{"formula": "VMo2CrN4", "sg": "P-6m2", "case": "(11-20) surface, 4.1 Å film", "xc": "r2SCAN", "surface energy [J/m²]": 2.76}